When a (110)-oriented surface of tetragonal Fe5Ni2 (I4/mmm) is calculated with r2SCAN, the WF is 4.8 eV.

When orthorhombic MgFeIr (Imma) is calculated with r2SCAN, the mean atomic volume is 15 Å^3/atom.

We ran HSE06 on monoclinic InTeS (P21/c) and found that its calculated E_g (direct) is 1.04 eV.

We ran derived from the RPA on the spins' coupling (on r2SCAN+U's orbitals) on BaSrFe4O7 (Cc) and found that its E_FM − E_AFM for the lowest antiparallel configuration (RPA) is 124 meV per magnetic atom.

We ran r2SCAN on the (10-10) surface of Sr4Ni3O9 (P321) and found that its specific surface energy is 1.2 J/m^2.

When cubic Ti6AuIn (Pm-3) is calculated with r2SCAN, the ρ is 7.24 g/cm^3, the signed distance to the hull of all other phases (positive above) is 15 meV per atom, the atomization energy per atom is 4.52 eV per atom and the DOS(E_F) is 0.93 per eV per atom.

We ran linear response in r2SCAN on rhombohedral TiNb2C2 (R-3m) and found that its λ_ep (r2SCAN) is 0.22.

We ran r2SCAN on orthorhombic ZrNiSb (Pnma) and found that its net magnetization is 0.0 Bohr magnetons per atom.